Simulation summary

Formula  Symmetry  Method  Calculated onset energy in excess of the band gap Eg [eV]  Photon energy hν at the 10 per micron onset of direct absorption [eV]  Coefficient of direct absorption for 589 nm light [per μm]  Ideal solar conversion efficiency of a 0.5 micron thick PV cell without phonon-assisted absorption [%]
Zr2TeSe3  Cc  r2SCAN+rVV10 shifted to the HSE06 gap  0.78  1.47  61  8.7